Compound & Symmetry & Case & Functional & Density of states within about 0.4 eV of the Fermi level [states/eV per atom] \\
\hline
Y3InO & P63/mmc & neutral H interstitial, 30-atom cell & DFT (PBEsol) & 0.740 \\
Ta5Ru6Pt & C2/m, #12 & V_Ta^{0} defect (site 2 of 3), 24-atom supercell & rev-vdW-DF2 & 0.632 \\
Pd5CuSn2 & Pbam, #55 & - & HSE03 & 0.321 \\
Hf3Co4Si4 & Immm & neutral Co vacancy, 33-atom cell & hybrid DFT (HSE06) & 0.372 \\
Nb2MoCN2 & P3m1, #156 & V_Mo^{0} defect, 24-atom supercell & optB88-vdW & 0.398 \\
Hf4C2AsTe & P-6m2, #187 & P_C defect, 1-in-8 replacement & r2SCAN+SOC & 0.262 \\
Nb2MnPd & P4/mmm, #123 & - & DFT (r2SCAN) & 0.708 \\
Pd3Cu2 & C2/m & - & MS1 & 0.843 \\
BaYZn2Ge2 & P63/mmc, #194 & V_Y^{0} defect, 36-atom supercell & hybrid DFT (HSE06) & 0.358 \\
Sr2LaRh4Sb3 & P-4m2, #115 & V_Sb^{0} defect (4-fold site), 30-atom supercell & DFT (PBEsol) & 0.693 \\
Hf3AuN & Pm-3m, #221 & V_Au^{0} defect, 40-atom supercell & r2SCAN+D3(BJ)-ATM & 0.506 \\
RhSn2 & I4/mcm, #140 & - & N12 & 0.405 \\